DFT results

Formula & Case & Method & Remark & Thermodynamic charge transition level ε(+2/+1) referenced to the Si0.25Ge0.75 valence band maximum [eV] & Thermodynamic charge transition level ε(+2/0) referenced to the Si0.25Ge0.75 valence band maximum [eV] \\
\hline
V_O near the SiO2/relaxed Si0.25Ge0.75(001) interface & 4.0 Å into the amorphous SiO2 from interface 1, at a site bonded to 2 Si & r²SCAN & one site in one model; one charge is only metastable; not converged with the cell's size; the same calculation in HSE06 missed its lab check & -1.06 & -2.00 \\